First-principles data

Within LAK, HfAl2Ga [F222] (remark: doubtful: it includes the strain energy of another functional's geometry) is found to have a formation energy referenced to the I4/mmm phases of HfGa3 and HfAl3 of 11.70 meV per atom.